[HSE06] NiCuO2 (Pmmm, no. 47), 1:1 superlattice: calculated energy band gap = 0.0 eV; vs experiment: NiCuO2 (phase not stated): band gap 2.4 eV (sol-gel film, grain size 115 nm)
[GW (G₀W₀@PBE)] AgKBr2 (P4/mmm, no. 123), 1:1 superlattice: calculated energy band gap = 2.5 eV
[PBEsol] Sr2Ba2SeSTe2 (Pmm2, no. 25), 1:1 superlattice: calculated energy band gap = 1.5 eV
[DD-r2SCANH] K2CAs2 (C2/m, no. 12): calculated energy band gap = 2.8 eV
[PBEsol] Hf4Y2C3N3 (P2/c, no. 13), 2:2 superlattice: calculated energy band gap = 0.0 eV
[r2SCAN] Pd2Te (P63/mmc, no. 194): calculated energy band gap = 0.0 eV
[r2SCAN] Mo2NbZrSi2 (Pmn21, no. 31): calculated energy band gap = 0.0 eV
[HISS] GaRuSc (Imma, no. 74): calculated energy band gap = 0.0 eV